First-principles data

PdTeSe (P21/m), (010) surface, 7.8 Å film
functional: HLE17
density of states within about 0.2 eV of the Fermi energy: 0.585 states/eV per atom

(10-11) AlB2-type YB2 surface (P6/mmm), 20.5 Å film
functional: SG4
E_vac − EF: 3.09 eV

(110) VGaO3 surface (Cmcm), 9.0 Å film
functional: hybrid DFT (HSE06)
remark: not the ground state; doubtful: the cell's symmetry or starting geometry may have kept it from a lower structure
electron affinity (EA): 4.35 eV

Cr5P4 (I4/m), Mo_Cr (12-fold site), 1 in 15
functional: HSE12s
density of states within about 0.4 eV of the Fermi energy: 0.319 states/eV per atom

ordered Zr0.5Ti0.5Si0.5Ge0.5Te (Pmm2)
functional: DFT (PBEsol)
theoretical density: 6.896 g/cc
mean NN distance: 2.740 Å
average bond length from Ge to its 8 closest atoms: 2.684 Å
average bond length from Si to its 8 closest atoms: 2.684 Å

K3NbO2Se2 (Fmm2)
functional: hybrid DFT (HSE06)
bulk modulus K: 15 GPa

La6Al7 (R-3m), (10-11) surface, 5.0 Å film
functional: hybrid DFT (HSE06)
remark: doubtful: it includes the strain energy of another functional's geometry
surface formation energy: 0.98 J m-2

(010) KSr2RuO5 surface (Immm), 6.1 Å film
functional: DFT (r2SCAN)
remark: not the ground state
mean NN distance: 2.106 Å
extent of the slab's atomic coordinates along the surface normal: 5.166 Å
shortest interatomic distance: 1.887 Å

(110) rock-salt AmP surface, 8.0 Å film
functional: PBEsol+D4
density of states within about 0.2 eV of the Fermi energy: 1.325 states/eV per atom
near-EF spin polarization: 98.98 %
maximum atom-resolved spin moment: 5.926 μ_B

(11-20) ordered In0.25Ga0.75P0.75Sb0.25 surface (P3m1), 10.1 Å film
functional: DFT (r2SCAN)
electron affinity (EA): 3.81 eV

(010) Ba3Pd2Cu2 surface (C2/m), 4.4 Å film
functional: DFT (r2SCAN)
density of states within about 0.2 eV of the Fermi energy: 0.505 states/eV per atom

(100) YScSb surface (P4/nmm), 10.7 Å film
functional: hybrid DFT (HSE06)
theoretical bandgap: 0.00 eV

YScGa (P4/nmm), neutral Ga_Y, 24-atom cell, from the pure elements
functional: hybrid DFT (HSE06)
remark: doubtful: it includes the strain energy of another functional's geometry
formation enthalpy: 1.24 eV

Ca2Pt3PdZn4 (P-4m2), Li substituting for Zn (site 2 of 3), 1 in 16
functional: r2SCAN+D3(BJ)
substitution energy E_sub: 0.12 eV

Y5IrZn4 (P4/mmm), neutral Ir_Zn (14-fold site), 40-atom cell
functional: vdW-DF2
density of states within about 0.4 eV of the Fermi energy: 0.744 states/eV per atom

La3InO6 (Cmc21), Cd_In, 1 in 4
functional: hybrid DFT (HSE06)
substitution energy E_sub: 2.89 eV